Computed values

Nd2Rh3Pb5 (space group Cmc21) | r2SCAN, with independent particles | film's extinction coefficient k at 365 nm: 2.63 | film's refractive index n at 365 nm: 2.64
trigonal HfTa₃C₂ (space group P3̄m1) | r2SCAN, with independent particles | film's extinction coefficient k at 365 nm: 2.41 | film's refractive index n at 365 nm: 2.91
hexagonal niobium ditelluride (NbTe₂) (space group P6₃mc) | r2SCAN, with independent particles | film's extinction coefficient k at 365 nm: 2.06 | film's refractive index n at 365 nm: 3.96
CdVO3 (space group Pnma) | r2SCAN with the gap of HSE06, with independent particles | film's extinction coefficient k at 365 nm: 0.28 | film's refractive index n at 365 nm: 2.18
monoclinic HfVO₄ (space group C2/m) | r2SCAN+U with the gap of HSE06, with independent particles | film's extinction coefficient k at 365 nm: 0.14 | film's refractive index n at 365 nm: 2.23
Magnéli phase V5O9 (space group P-1) | r2SCAN+U, with independent particles | film's extinction coefficient k at 365 nm: 0.51 | film's refractive index n at 365 nm: 2.65
hexagonal ScPdSn (space group P6̄2c) | r2SCAN, with independent particles | film's extinction coefficient k at 365 nm: 2.76 | film's refractive index n at 365 nm: 2.63
rock salt praseodymium nitride | r2SCAN with the gap of HSE06, with independent particles | film's extinction coefficient k at 365 nm: 0.99 | film's refractive index n at 365 nm: 2.45